Simulation summary

Q: What does hybrid DFT (HSE06) give for a P vacancy near the interface of HfO2 on In-terminated InP(001) (8.0 Å into the InP from interface 1, the upper cation-terminated (001) face of InP against HfO2, at a site bonded to 4 In) (remark: one site in one model; a metastable level; not converged with the cell's size; this method missed its lab check)?
A: The Et − Ev (+3/+2), InP is 0.45 eV, the E_CBM(InP) − ε(+3/+2) is 0.88 eV, the (+3/+2) charge transition level above the VBM of amorphous HfO₂ is 2.24 eV, the trap level (+3/+2) below EC of a-HfO₂ is 3.31 eV, the Et − Ev (+2/+1), InP is 0.01 eV and the E_CBM(InP) − ε(+2/+1) is 1.31 eV.

Task: estimate the TASK result for V_O near the Al₂O₃/InP(001) interface (In-terminated InP) (0.1 Å into the amorphous Al2O3 from interface 1, the upper cation-terminated (001) face of InP against Al2O3, at a site bonded to 1 Al + 2 In) (remark: one site in one model; one charge is only metastable; includes a wider rearrangement of the stack; a charge may be bound only by the small cell; the same calculation in HSE06 missed its lab check).
Answer: Et − Ev (-1/-2), InP 2.18 eV